Computed values

[HSEsol] GeSi3C6 [Cm], at 5 GPa: DOS within ~0.2 eV of E_F = 0.106 states/eV per atom
[N12] Ni2Ge2STe3 [R3m]: DOS within ~0.2 eV of E_F = 0.457 states/eV per atom